Y₂Ge₃ (Immm)
functional: DFT-r2SCAN
remark: metallic, and in good metals electrons carry most of the heat
B/G ratio: 1.55
P-wave velocity VP: 4.96 km s⁻¹
transverse elastic wave velocity vt: 2.92 km s⁻¹
mean sound velocity vm: 3.24 km s⁻¹
T_Debye: 345 K
minimum lattice thermal conductivity κ_min: 0.77 W/(m·K)

Ba2MgRh4Sb3 (P-4m2)
functional: DFT-r2SCAN
remark: metallic, and in good metals electrons carry most of the heat
B/G ratio: 3.13
P-wave velocity VP: 4.04 km s⁻¹
transverse elastic wave velocity vt: 1.91 km s⁻¹
mean sound velocity vm: 2.15 km s⁻¹
T_Debye: 226 K
minimum lattice thermal conductivity κ_min: 0.54 W/(m·K)

Ni2VAl (P4/mmm)
functional: DFT-r2SCAN
remark: metallic, and in good metals electrons carry most of the heat
B/G ratio: 1.81
P-wave velocity VP: 6.90 km s⁻¹
transverse elastic wave velocity vt: 3.89 km s⁻¹
mean sound velocity vm: 4.33 km s⁻¹
T_Debye: 563 K
minimum lattice thermal conductivity κ_min: 1.6 W/(m·K)
lab value: Ni2VAl (Heusler, Fm-3m): Debye temperature = 358 K

InCr₂S₄ (Fd3̄m)
functional: DFT-r2SCAN
remark: metallic, and in good metals electrons carry most of the heat
B/G ratio: 3.63
P-wave velocity VP: 5.25 km s⁻¹
transverse elastic wave velocity vt: 2.36 km s⁻¹
mean sound velocity vm: 2.66 km s⁻¹
T_Debye: 291 K
minimum lattice thermal conductivity κ_min: 0.75 W/(m·K)

AgAuAl₂O₄ (P6̄m2)
functional: DFT-r2SCAN
B/G ratio: 2.70
P-wave velocity VP: 5.89 km s⁻¹
transverse elastic wave velocity vt: 2.94 km s⁻¹
mean sound velocity vm: 3.29 km s⁻¹
T_Debye: 440 K
minimum lattice thermal conductivity κ_min: 1.3 W/(m·K)

Mn₅S₈ (C2/m)
functional: DFT-r2SCAN
remark: metallic, and in good metals electrons carry most of the heat
B/G ratio: 1.51
P-wave velocity VP: 4.59 km s⁻¹
transverse elastic wave velocity vt: 2.72 km s⁻¹
mean sound velocity vm: 3.01 km s⁻¹
T_Debye: 340 K
minimum lattice thermal conductivity κ_min: 0.80 W/(m·K)

SrCaNF (R3m)
functional: DFT-r2SCAN
B/G ratio: 2.86
P-wave velocity VP: 4.86 km s⁻¹
transverse elastic wave velocity vt: 2.37 km s⁻¹
mean sound velocity vm: 2.67 km s⁻¹
T_Debye: 308 K
minimum lattice thermal conductivity κ_min: 0.81 W/(m·K)

CuCr(PO₄)₂ (P2₁/m)
functional: r²SCAN+U
B/G ratio: 1.29
P-wave velocity VP: 6.35 km s⁻¹
transverse elastic wave velocity vt: 3.92 km s⁻¹
mean sound velocity vm: 4.32 km s⁻¹
T_Debye: 586 K
minimum lattice thermal conductivity κ_min: 1.6 W/(m·K)